Calculations on In3GaAl2N6 (P1, no. 1) with DFT-PBEsol yield an energy relative to the Pm ordering with 50% unlike pairs of 0.059 meV per atom.